Calculated properties

Ni4Cu3Al [I4/mmm]
functional: N12
remark: doubtful: it includes the strain energy of another functional's geometry
ΔH_f: -0.2 eV atom⁻¹

Ge4La2Pd3Ti [P-4m2], neutral vacant Pd site (VPd) (4-fold site), 30-site supercell, all Δμ = 0 relative to the elemental phases
functional: HSE06
remark: doubtful: it includes the strain energy of another functional's geometry
E_f: 3.1 eV

cubic yttrium(III) oxide [Ia-3], substitutional W on the Y site (WY) (site 2 of 2), 1/16 substitution
functional: HSEsol
remark: doubtful: differences from other cells or methods may come from unequal k-meshes, smearings or other settings
largest local magnetic moment (spin contribution): 1.674 μB

F6LiRbSn [P312], neutral vacant F site (VF), supercell size: 27 atoms
functional: DD-RSH-CAM
remark: doubtful
calculated widest DOS gap near the Fermi level E_F: 5.636 eV

D022 NbPd3 [I4/mmm], substitutional Ge on the Nb site (GeNb), 1/9 substitution
functional: HSE06
energy of substitution: 0.4 eV

CdSe2Te2Zn3 [Pmm2], substitutional As on the Se site (AsSe) (next to 4 Zn), 1/8 substitution
functional: LDA
remark: doubtful: it includes the strain energy of another functional's geometry
energy of substitution: 1.8 eV

Cu11NiPt4 [Fmmm], substitutional Mg on the Cu site (MgCu) (site 5 of 5), 1/22 substitution
functional: r²SCAN
electronic DOS in a window of about ±0.4 eV centered on the Fermi energy: 0.558 states/eV per atom

iron(II) pyrophosphate [P2_1/c], (0 1 0)-oriented surface, 9.8 Å thin film
functional: HSE06
ionization potential (IP): 6.1 eV

AuSrZn11 [P-1], neutral vacant Zn site (VZn) (next to 1 Au, 1 Sr and 12 Zn), 26-site supercell, all Δμ = 0 relative to the elemental phases
functional: r²SCAN
remark: doubtful
E_f: 0.8 eV

IrPZr [Pnma], (1 0 0)-oriented surface, 13.0 Å thin film
functional: r2SCAN+SOC
work function φ: 4.5 eV

B4Co4FeNi3 [Amm2], substitutional Ru on the Co site (RuCo) (next to 4 B, 2 Co and 9 Ni), 1/12 substitution
functional: r2SCAN+rVV10
electronic DOS in a window of about ±0.4 eV centered on the Fermi energy: 0.643 states/eV per atom
DOS spin polarization near E_F: -47.95 %
total spin magnetic moment of the cell: 24.77 μB
largest local magnetic moment (spin contribution): 2.719 μB

InRu2Y3 [P4/mmm], substitutional Zn on the In site (ZnIn), 1/4 substitution
functional: r2SCAN+SOC
energy of substitution: 0.6 eV

Ti2Rh [I4/mmm], (110) surface, 8.6 Å film
functional: HSE06
remark: doubtful: it includes the strain energy of another functional's geometry
E_surf: 2.4 J m⁻²

lithia [P4_2/mnm], (0 0 1)-oriented surface, 18.4 Å thin film
functional: r²SCAN
electron affinity: 1.4 eV

Ba2UCoO6 [Fm-3m]
functional: GGA-PBEsol
cell volume per atom: 14 Å³ per atom

NaRhS2 [P-3m1], (11-20)-oriented surface, 9.0 Å thin film
functional: mTASK
ionization potential (IP): 4.4 eV